{"formula": "amorphous SiO2 with 4.1 OH per nm²", "case": "reaction O-H* + Hf(MeCp)2Me(OMe) → O-Hf(MeCp)2(OMe)* + CH4 (Hf(MeCp)2Me(OMe) = methoxo(methyl)bis(methylcyclopentadienyl)hafnium) at a full inhibitor layer of bis(dimethylamino)dimethylsilane (bound by SiMe2(NMe2)2 + H* → SiC4H12N* + C2H7N; 2.1 per nm²), 1.45 nm² cell, gas at 10 Pa", "xc": "transition-state theory on HSE06-D3(BJ)//r2SCAN+rVV10", "remark": "not checked against measurements; one patch of a glass that a learned potential made; the slab has a lower form; with estimated vibrations", "activation energy of the reaction from the adsorbed state, from the local Arrhenius slope at 250 °C [eV]": 1.59, "log10[k(250 °C)/s⁻¹] for the adsorbed precursor state reacting": -2.6, "log10(k_−1/s⁻¹) for the reverse step at 250 °C": 7.5, "decadic logarithm of the reaction probability per incident molecule at 250 °C": -12.7}
{"formula": "4H-SiC", "case": "Ta substitutional on Si, at the k site of Si, total magnetic moment 0 μ_B for q = +1 and 1 μ_B for q = 0", "xc": "HSE", "remark": "such values missed their lab check", "Franck–Condon shift d_FC in charge state +1, from the geometry of charge state 0 [eV]": 0.38, "Huang–Rhys factor S for relaxation in charge state +1 from the geometry of charge state 0": 10, "energy of the effective phonon mode at charge +1, 1D configuration coordinate for the +1/0 transition [meV]": 30, "Franck–Condon shift d_FC in charge state 0, from the geometry of charge state +1 [eV]": 0.33, "Huang–Rhys factor S for relaxation in charge state 0 from the geometry of charge state +1": 9.5, "energy of the effective phonon mode at charge 0, 1D configuration coordinate for the +1/0 transition [meV]": 28}
{"formula": "the reaction NH3* + O* → NH2* + OH* on Ru(10-11)", "xc": "harmonic transition-state theory on rev-vdW-DF2", "remark": "this method missed its lab check on barriers", "log10 of the forward rate constant in site⁻¹ s⁻¹ at 200 °C and unit coverages": 2.7, "log10 of the forward rate constant in site⁻¹ s⁻¹ at 300 °C and unit coverages": 4.3, "log10 of the forward rate constant in site⁻¹ s⁻¹ at 400 °C and unit coverages": 5.4, "300 °C reverse rate constant per site at unit coverages, log10(k/s⁻¹)": 6.2}
{"formula": "O-deficient t-HfO2 (P42/nmc) with 3.12% of O sites vacant and uncompensated", "case": "coherent with the polar phase's (001) plane at 0% biaxial strain, in its own energetically preferred orientation, Hf32O62 simulation cell", "xc": "r2SCAN+rVV10", "remark": "this method missed its lab check", "relative energy with respect to the ferroelectric Pca2_1 film [meV per formula unit]": 78.4}
{"formula": "bare C54 TiSi2(001) surface", "case": "tricarbonyl(trimethylenemethane)ruthenium adsorbed on a full inhibitor layer of butanal (bound by butanal → C4H7O* + H*; 3.8 per nm²), less one molecule per cell,, in-plane cell area 1.57 nm², pressure of the gas 10 Pa", "xc": "transition-state theory on optB88-vdW//r2SCAN+rVV10", "remark": "not checked against measurements; the inhibitors move aside, over an unknown barrier; the slab has a lower form; with estimated vibrations", "log10(equilibrium coverage) of the molecularly adsorbed species at 250 °C, as a fraction of sites and with reactions neglected": -5.0}
{"formula": "orthorhombic Pca2_1 HfO2:Si with Si on 6.25% of cation sites and the dopants put into adjacent cation planes in turn, the planes normal to the polar phase's c axis", "case": "zero stress, Hf30Si2O64 supercell, homogeneous switching via Pbcm with O atoms crossing the cation planes", "xc": "GGA-PBEsol", "remark": "not checked against measurements", "ferroelectric switching barrier [meV per formula unit]": 200.1, "energy difference between the reversed and initial states at fixed dopant positions [meV per formula unit]": 0.0, "half of the polarisation reversal 2P_s along the c-axis [μC/cm2]": 75.6}
{"formula": "[Ni(C2H7NO)(H2O)4]²⁺ + C2H7NO = [Ni(C2H7NO)2(H2O)2]²⁺ + 2 H2O (aqueous)", "case": "ligand, in any protonation state: ethanolamine", "xc": "r2SCAN-D4/SMD//B3LYP-D4 with 12 explicit outer waters", "remark": "the same calculation in ωB97M-V/SMD missed its lab check; the method's mean absolute error on like measurements is 1.9 log units", "log K for binding at 25 °C": 3.3}
{"formula": "bare Cu(111)", "case": "ordered monolayer of the thiol C11H24OS (R-SH → RS* + ½ H2, R = 11-hydroxyundecyl), 5.21 molecules per nm², 2 per cell", "xc": "optB88-vdW on rev-vdW-DF2 geometries", "remark": "not checked against measurements; without the metal adatoms that real thiolates bind", "per-molecule reaction energy ΔE_r (from the uncoated surface and gaseous reactant, ΔE_r < 0 favorable) [eV]": -2.48}
{"formula": "chlorinated m-HfO2(-111), Cl areal density 9.2 × 10¹⁴ cm⁻²", "case": "reaction Hf(CH3)* + Cl* + CH4(g) → Hf(CH3)2* + HCl(g) at a top Hf atom (originally bonded to 4 O and 3 Cl), surface unit cell of 1.31 nm²", "xc": "HSE06-D3(BJ)//r2SCAN+rVV10", "remark": "not checked against measurements; includes the strain of a crowded layer; may include a rearrangement of the surface", "energy of reaction for ligand uptake [eV]": 2.15}
{"formula": "hydrogenated amorphous silicon carbonitride (SiCN:H) with 21% H (modelled as Si46N32C26H28)", "case": "reaction Si-N + H2O → Si-OH + H-N of one molecule with one Si-N bond, at one 1.79 Å bond picked as typical, with the attacked Si bonded to 3 N and 1 C, and the leaving N to 3 Si at angles of 116° and 120° to the bond", "xc": "r2SCAN+rVV10", "remark": "this method missed its lab check on reaction energies; the glass is a bond-switching model; this glass's gap and easiest reactions may be those of defects; the attacked bond doesn't fully break", "reaction free energy ΔG (T = 25 °C, p = 1 bar for each gas) [eV]": 1.05, "reaction free energy ΔG (T = 400 °C, p = 1 bar for each gas) [eV]": 1.71, "reaction free energy ΔG (T = 900 °C, p = 1 bar for each gas) [eV]": 2.55}
{"formula": "GaN (space group P63mc) doped with 1.2×10²¹ cm⁻³ Si (2.78% of the N sublattice)", "case": "neutral dopants in a periodic supercell, undoped r2SCAN lattice parameters, without SOC", "xc": "TASK on r2SCAN geometries", "remark": "not checked against measurements", "band velocity relative to the undoped band's (corrected for the array's band folding, valence band, at the level that one hole per dopant would reach)": 0.96, "Bloch spectral weight retained by the unfolded valence band at the level corresponding to one hole per dopant [%]": 68, "share of the band on Si (valence band, at the level that one hole per dopant would reach) [%]": 0.3, "share of the band on the replaced atom before doping (valence band, at the level that one hole per dopant would reach) [%]": 2.1}
{"formula": "rutile (TiO2)", "case": "H–H defect pair (H_i–H_i), charge +1, spin 1/2, about C1 symmetry, nucleus: O with 3 Ti at 1.85 to 2.04 Å, 2.04 Å from the atom with the most spin", "xc": "r2SCAN on HSE06 geometries", "remark": "this charge is never the stable one; the sign means little, as η is near 1", "¹⁷O quadrupolar coupling constant C_Q [MHz]": -1.27}
{"formula": "N-doped Si3Ge (P-4m2, 1.5×10²¹ cm⁻³, 12.5% of Ge sites substituted)", "case": "ordered alloy, periodic array of neutral dopants, at the undoped r2SCAN lattice, site symmetry m, no spin-orbit coupling", "xc": "HSE06 on r2SCAN geometries", "remark": "not checked against measurements; another form is close in energy, and other methods may prefer it", "calculated gap between occupied and unoccupied bands of the doped supercell at the sampled k-points [eV]": 0.496}
{"formula": "GaN", "case": "Si substitutional on N, 0 charge state, S = 1/2, symmetry close to C1", "xc": "PBEsol on HSE06 geometries", "total gallium spin population [electrons]": 0.24, "total nitrogen spin population [electrons]": 0.41, "total silicon spin population [electrons]": 0.36}
{"formula": "gas-phase oxygen atom transfer reaction CuCl + N2O → CuOCl + N2", "xc": "CCSD(T)//ωB97X-D3(BJ)", "remark": "the same calculation in ωB97M-V missed its lab check on activation energies; a large T1 diagnostic; its basis overbinds saddles with such heavy atoms, so the barrier is probably too low", "ΔH_TS (T = 298 K, triplet, step 1/2, rel. to separated reactants) [kJ mol⁻¹]": 180.8}
{"formula": "rhombohedral GaInZnO4", "sg": "R3m, no. 160", "case": "Ta substitutional on Zn, ordered structure, charge state +3, phonon-carrier scattering neglected, defect concentration 1×10²⁰ cm⁻³, directionally averaged", "xc": "HSE06 (partly with r2SCAN force constants) + T-matrix and Boltzmann transport", "remark": "the same calculation in r2SCAN missed its lab check on dopants that give free carriers; the defect's scattering is probably a little low; the real, disordered material conducts heat much less well", "lattice thermal conductivity at 300 K with a boundary scattering length of 20 nm [W m⁻¹ K⁻¹]": 4.54, "lattice thermal conductivity at 300 K with a boundary scattering length of 100 nm [W m⁻¹ K⁻¹]": 6.96, "lattice thermal conductivity at 300 K with a boundary scattering length of 1000 nm [W m⁻¹ K⁻¹]": 11.0}
{"formula": "an isolated pair of neutral H and Hg atoms", "case": "lowest electronic state found, relative to the separate atoms", "xc": "scalar-relativistic r2SCAN", "remark": "not checked against measurements", "interaction energy at a separation of 0.3 Å [eV]": 538.4, "interaction energy at a separation of 0.35 Å [eV]": 372.6, "interaction energy at a separation of 0.4 Å [eV]": 264.4, "interaction energy at a separation of 0.45 Å [eV]": 190.9, "interaction energy at a separation of 0.5 Å [eV]": 139.9, "interaction energy at a separation of 0.6 Å [eV]": 77.89}
{"formula": "2H-WSe2", "sg": "P63/mmc", "case": "O on Se's site next to O on Se's site, 2H polytype, at the measured lattice, charge 0, atom: O with 3 W at 2.07 Å and 1 O at 2.35 Å, part of the defect", "xc": "r2SCAN ΔSCF", "remark": "such values missed their lab check", "O 1s core-level binding energy shift relative to substitutional O on the Se site in charge state 0 [eV]": -0.03, "O 1s initial-state CLS vs. O_Se (q = 0) [eV]": -0.08, "final-state component of the O 1s CLS (vs. O_Se with q = 0) [eV]": 0.05}
{"formula": "t-ZrO2 (001) slab in vacuum (P42/nmc, 6 cation layers)", "case": "Miller indices referred to a 3.6 × 3.6 × 5.2 Å cell, 2 HF adsorbed per 26 Å² surface cell on each side", "xc": "HSE06 on r2SCAN+rVV10 geometries", "remark": "not checked against measurements; it may have no barrier to the lower form; sensitive to the arrangement of H; only metastable", "absolute difference in E_vac between the top and bottom surfaces [eV]": 0.01, "ionization potential change ΔI compared with the bare slab (bulk valence band top to vacuum level, both faces averaged) [eV]": -0.02}
{"formula": "an SnS-type monolayer of SnS", "case": "at +4% biaxial strain, relaxed from a polar start", "xc": "r2SCAN+rVV10", "remark": "not checked against measurements", "minimum bond length d(Sn–S) for Sn in 5-fold coordination [Å]": 2.56, "maximum Sn-S distance for Sn with 5 neighbors [Å]": 3.50}
{"formula": "[1-10]-axis Σ11 (113) symmetric tilt CSL boundary with carbon solute atoms in body-centred cubic molybdenum", "case": "solute concentration per unit boundary area: 1.01 nm⁻²", "xc": "GGA-PBEsol", "remark": "the same calculation in r2SCAN missed its lab check", "segregation energy at the most stable site, relative to the most stable site in bulk Mo (negative = bound) [eV]": -3.05}
{"formula": "interstitial O at the 180° domain wall on (010) in polar orthorhombic (Pca21) Hf0.5Zr0.5O2", "case": "same tetragonal pattern in both domains, no polar-layer offset, cation species alternating by plane along [001], defect charge -2, site (0, 0, 0.5) of the nonpolar parent cell, wall area per defect 53 Å²", "xc": "r2SCAN+rVV10", "remark": "not checked against measurements; the defect partly reverses its neighbours; the defect changes its form as the wall passes; a layer can be half reversed, so the wall's places are only nominal; the extra O can hold its layer partly reversed; the wall slides freely from some places; the wall is held partway through a step, so it depends on the defects' spacing; uncorrected for its images' field, which can attract the wall", "defect-to-DW binding energy (positive means attraction) [eV]": 0.088}
{"formula": "gallium interstitial in amorphous Si3N4", "case": "average of the lowest-energy sites of the cells", "xc": "DD-PBE0 on r2SCAN geometries", "remark": "not checked against measurements; a learned potential made the glass; the guest binds to a flaw of the glass in some cells", "transition level (3+/+) above E_v [eV]": 1.70}
{"formula": "electron-induced dipolar dissociation of gaseous Pd(OH)2 into Pd(OH)⁺ and OH⁻", "xc": "B2GP-PLYP-D3(BJ)//ωB97X-D3(BJ)", "remark": "not checked against measurements", "thermodynamic threshold energy at 0 K [eV]": 9.86}
{"formula": "Ca-substituted perovskite BaZrO3 (2 Ca on Ba sites per 8 formula units)", "case": "one quasi-random cell, stress-free, space group Pmm2, pseudocubic axes a ≤ b ≤ c, single domain at 0 K and fixed strain", "xc": "GGA-PBEsol", "remark": "the same calculation in r2SCAN+rVV10 missed its lab check; the perovskite cell's tilts and polarity may come from its cation order; the cell is polar, so this may be a frozen ferroelectric's response", "average static dielectric constant": 52.5, "static dielectric tensor component ε_aa": 60.4, "static relative permittivity along the b axis": 49.7, "c-axis static dielectric constant": 47.2}
{"formula": "alpha-Al2O3", "sg": "R-3c, no. 167", "case": "P substitutional on Al, charge -3, spin 1/2, about C1 symmetry, nucleus: Al with 6 O at 1.83 to 1.98 Å, 4.49 Å from the atom with the most spin", "xc": "HSE", "remark": "this charge is never the stable one; the isotropic part lacks core polarization", "a_iso(²⁷Al) [MHz]": 19.2, "b(²⁷Al) = (A_∥ − A_iso)/2 [MHz]": 1.21}
{"formula": "vulcanite CuTe", "sg": "Pmmn, no. 59", "case": "relaxed using the r2SCAN functional, a the shortest axis and c the longest", "xc": "LAK + Boltzmann transport with a constant mean free path", "remark": "not checked against measurements; without dispersion, so weakly bound layers or chains may lie too far apart; the lattice has imaginary phonons at 295 K in one or more functionals", "three-axis average of the transverse orbital MR at a field-mean free path product of 100 T nm [%]": 1.0, "three-axis average of the transverse orbital MR at a field-mean free path product of 1000 T nm [%]": 33, "longitudinal orbital MR ratio [ρ(B) − ρ(0)]/ρ(0) at Bℓ = 100 T nm, three-axis mean [%]": 0.98, "longitudinal orbital MR ratio [ρ(B) − ρ(0)]/ρ(0) at Bℓ = 1000 T nm, three-axis mean [%]": 19}
{"formula": "copper interstitial in amorphous Zn2SiO4", "case": "q = -1 e, Fermi level in mid-gap, arithmetic mean over the global-minimum sites of the cells", "xc": "DD-PBE0 on r2SCAN geometries", "remark": "not checked against measurements; a learned potential made the glass", "solution energy (atomic Cu reference) [eV]": 0.23}
{"formula": "wurtzite ZnO", "sg": "P63mc", "case": "Te on O's site, charge 0", "xc": "r²SCAN", "remark": "such values missed their lab check, which had only other elements", "zinc 2p initial-state core-level shift (CLS) in binding energy with respect to the pristine crystal, for the one atom with the lower value among 2 inequivalent types 2.5 Å from the center of the defect [eV]": 0.59, "initial-state Zn 2p core-level binding energy shift relative to the pristine crystal, averaged over 3 atoms at 2.5 Å from the defect center (higher value of 2 inequivalent site types at that distance) [eV]": 0.70, "initial-state shift in Zn 2p core-electron binding energy (ΔCEBE) from its perfect-crystal value, for a single atom 3.2 Å from the defect center [eV]": 0.13}
{"formula": "wurtzite AlN alloyed with Gd at 8.33% of the cation sites", "case": "(0001) film, -2% biaxial strain, Al44Gd4N48 SQS cell, homogeneous polarization switching via the h-BN-like structure", "xc": "r2SCAN+rVV10", "remark": "4f levels left out", "transition-state cell volume normalized per cation site [Å3]": 19.74, "axial ratio c/a of the saddle-point configuration": 1.522, "calculated band gap (at the transition state) [eV]": 3.10}
{"formula": "amorphous indium gallium oxide with an atomic In:Ga ratio of 3:1", "case": "Ga atom (bonded to 4 O; 2.82 Å from the defect) at an O vacancy holding two H (charge 0; as two H on metals; the missing O was bonded to 1 In and 2 Ga; nearest metals Ga at 1.8 Å, In at 2.2 Å, Ga at 2.5 Å, Ga at 2.9 Å and Ga at 3.5 Å)", "xc": "r²SCAN", "remark": "such values missed their lab check; a learned potential made the glass; the sign means little, as η is near 1", "⁷¹Ga C_Q [MHz]": -10.0, "η_Q": 0.93}
{"formula": "Cl_S in free-standing monolayer 1T-ZrS2", "xc": "r2SCAN+rVV10", "remark": "depends on the cell's size; a lower bound, as the guest's own compounds aren't counted; not checked against measurements", "formation energy of the neutral defect under Zr-rich conditions, with μ_Cl referenced to Cl2 gas [eV]": -3.12, "formation energy of the neutral defect under S-rich conditions, with μ_Cl referenced to Cl2 gas [eV]": -0.52}